Computed values

r²SCAN predicts that MgTiCuIn (space group P4mm, #99) has a ΔE<sub>f</sub> of -0.13 eV per atom.
r²SCAN predicts that Ba<sub>2</sub>MgSe<sub>2</sub>I<sub>2</sub> (space group I4/mmm, #139) has a lowest Γ-point phonon frequency excluding acoustic modes (imaginary reported as negative) of 43.03 1/cm, a mean clamped-ion dielectric constant of 4.541, a n<sub>avg</sub> (long-wavelength limit, mean over directions) of 2.131 and an optical anisotropy Δn (n<sub>e</sub> − n<sub>o</sub>) of -0.020.